DFT results

orthorhombic PrCuO3 (Pnma, No. 62) by r2SCAN+U → volume per atom 12.5 Å³ per atom